| crystal | case | method | remark | result |
|---|---|---|---|---|
| GaAs(110) surface without adsorbates | reaction PH2C(CH3)3(g) → PHC(CH3)3* + H* (dissociative adsorption; PHC(CH3)3 goes to the Ga atom and H to the As atom) at two bonded surface atoms (bare Ga and bare As), 1.35 nm² cell | RPBE//r2SCAN+rVV10 | r2SCAN+rVV10 missed its lab check on barriers | activation barrier from the adsorbed state 1.40 eV; TS energy vs. separated reactants 1.17 eV; barrier for the reverse reaction 0.87 eV |
| WCl$_{5}$-adsorbed hydroxylated m-HfO$_{2}$ (001) surface, 7.6 bridging OH groups/nm² | coverage 0.95 per nm², intact | r2SCAN+rVV10 | a bond of the surface opens | shortest bond from adsorbate Cl to surface Hf 2.70 Å; shortest bond from adsorbate W to surface O 1.82 Å; shortest H-bond distance r(H···Cl), surface O-H donor 2.04 Å; largest W-Cl bond length change upon adsorption 0.291 Å |
| reaction HfH(cyclo[CCHCHCHCH])(NH)* → HfH(cyclo[CCHCHCHCH])* + NH* on Hf/N-terminated HfN(100) | - | harmonic transition-state theory on optB88-vdW//rev-vdW-DF2 | the same calculation in rev-vdW-DF2 missed its lab check on barriers | log10 of the forward rate constant in s⁻¹ at 200 °C -11.2; log10 of the forward rate constant in s⁻¹ at 300 °C -7.1; log10 of the forward rate constant in s⁻¹ at 400 °C -4.2; lg(k$_{rev}$/s⁻¹) at 300 °C, site-normalised, unit coverages 9.3 |
| the reaction Al(CH3)ClI* → Al(CH3)I* + Cl* on Al-terminated D023-ZrAl3(110) | - | harmonic transition-state theory on rev-vdW-DF2 | this method missed its lab check on barriers | log10 of the forward rate constant in s⁻¹ at 200 °C 11.7; log10 of the forward rate constant in s⁻¹ at 300 °C 11.9; log10 of the forward rate constant in s⁻¹ at 400 °C 12.1; lg(k$_{rev}$/s⁻¹) at 300 °C, site-normalised, unit coverages 11.4; log10 of the probability of reaction per surface impingement from the gas at 300 °C 0.0 |
| hydroxylated (0001) surface of wurtzite ZnO with 5.6 bridging OH groups per nm² | surface Zn atom (bonded to 3 O, and to O of the adsorbate; 1.3 Å below the adsorbate-free surface's top heavy atom) beside the adsorbed product of the step O-SnMe3* + H2O → O-SnMe2(OH)* + CH4 (earlier: SnMe4 binds at O-H and loses Me as CH4), coverage 0.92 per nm² | PBEsol ΔSCF on r2SCAN+rVV10 geometries | its lab check passed, but had no case like this; the slab has an unscreened polarization field; the slab's own field lowers the top's lines by roughly 0.2 eV against the substrate's; the product may have lower forms | Zn 2p3/2 binding energy shift relative to the substrate peak 0.04 eV |
| 4H-SiC | $\mathrm{S_{C}}$-$\mathrm{N_{i}}$ associate, on the hexagonal site of C, net spin 1 μB at charge 0 and 0 μB at charge -1, in a metastable form at charge -1 | DD-r2SCAN | one charge is never the lowest (negative U); such values missed their lab check | luminescence band width at 0 K for capture of a hole by the defect with charge -1 0.47 eV |
| Y on Zr's site in amorphous Zr41Si11N48 | mean over sites | PBEsol on r2SCAN geometries | not checked against measurements; a learned potential made the glass; some hops don't start from their lowest state; some hops differ from the host atom's; sites were chosen for an easy hop of the host's atom | E$_{b}$(solute–V_Zr), neighbouring pair, positive for attraction 0.08 eV; difference in vacancy-mediated diffusion activation energy from Zr self-diffusion, taken as barrier difference less vacancy binding energy -0.66 eV |
| Y solute atom at the [1$\bar{1}$0]-axis Σ11 symmetric tilt CSL boundary on the (113) plane of fcc Cu | one solute atom per 0.85 nm² | r²SCAN | only its sign was checked against measurements | free-surface minus interface segregation energy per solute atom (Rice-Wang, negative = embrittling), with the most stable site on either fracture surface -1.32 eV; W$_{sep}$(segregated) − W$_{sep}$(clean), solute at the lowest-energy site on either fracture surface -0.25 J/m2 |